First-principles data

When MnCo3Al2 (#164) is calculated with r²SCAN, the elastic constant (C11) is 372 GPa, the elastic constant (C12) is 107 GPa, the elastic constant (C13) is 85.6 GPa, the elastic constant (C33) is 404 GPa, the elastic constant (C44) is 104 GPa and the elastic constant (C14) is 44.6 GPa.
When MgAg4Zn2 (#139) is calculated with r²SCAN, the reflectance (450 nm) is 82 %, the reflectance (550 nm) is 82 %, the reflectance (633 nm) is 82 % and the reflectance (650 nm) is 81 %.